First-principles data

ScNiBi in F-43m, on the lattice of ScNiSb / DFT-r2SCAN / largest atomic spin magnetic moment: 0.000 μ_B / ν (Hill average): 0.270 / polycrystalline longitudinal elastic wave velocity vl: 4.949 km/s / aggregate shear-wave velocity VS: 2.780 km/s / θD from elastic constants: 346.5 K
Re3B in Cmcm, no. 63, uniaxial [100] strain of -1% / PET-MAD-S 1.6 (machine-learned potential) / strain energy: 1.262 meV/atom / tension-positive uniaxial stress: -3.246 GPa
D03-ordered AlFe3 / DFT-PBE / volumetric mass density: 6.840 g/cm³ / mean nearest-neighbour (NN) spacing: 2.484 Å / cell parameter a: 5.738 Å / average distance from the Al site to its 8 nearest neighbors: 2.484 Å; vs measured: density 6.72 g/cm³, a = 5.792 Å (BiF3 type (D03))
Al2NP in P-3m1, no. 164 / DFT (LDA) / density of states N(E) averaged over approximately EF ± 0.2 eV: 0.289 states/eV per atom / mean carrier speed at the Fermi energy: 10.13 10⁵ m/s
W2Ni in Fm-3m, no. 225 / LAK / volume per atom: 16.4 Å³/atom
klockmannite CuSe, (0001)-plane biaxial strain: -1.2% / DFT (LDA) / ε⊥ (normal to the (0001) plane): 0.555 %
Al4Cu2Ni3Pt in P3m1, no. 156 / DFT-PBEsol / cell parameter a: 4.004 Å / length of lattice vector c: 9.810 Å / volumetric mass density: 7.388 g/cm³ / mean nearest-neighbour (NN) spacing: 2.388 Å / shortest Pt–X distance (X in the first shell): 2.525 Å / maximum first-shell bond length around platinum: 2.766 Å
Sn2PbSi5 in P-42m / DFT (LDA) / volume per atom: 24.5 Å³/atom